Computed values

Compound  System  Functional  Remark  Result
beta-Si3N4 (0001) (clean surface)  N atom (in C4H11NSi; bonded to 2 C and Si, and to Si of the surface) of reacted SiMe3(NMe2) (split into C4H11NSi (on N and Si), H (on N) and CH3 (on Si)), adsorption density 0.67 nm⁻²  PBEsol ΔSCF on r²SCAN+rVV10 geometries  its lab check passed, but had no case like this; the surface is metastable, as it has a lower form; other products may be lower  N 1s core-level binding energy (CLBE, from the surface's pre-adsorption vacuum level, aligned to one measured peak) 406.61 eV; ΔBE(N 1s) vs. the substrate peak 3.79 eV
(101) face of alpha-cristobalite SiO2 carrying 4.9 hydroxyls per square nanometre as single silanols  N atom (in C8H23HfN4; bonded to N, 2 C and Hf) of the adsorbed product of the step O-Hf(NEtMe)3* + Me2NNH2 → O-Hf(NEtMe)2(NHNMe2)* + HNEtMe (earlier: Hf(NEtMe)4 binds at O-H and loses NEtMe as HNEtMe), adsorption density 0.61 nm⁻²  PBEsol ΔSCF on r²SCAN+rVV10 geometries  its lab check passed, but had no case like this; the product may have lower forms  N 1s core-level binding energy (CLBE, from the surface's pre-adsorption vacuum level, aligned to one measured peak) 405.94 eV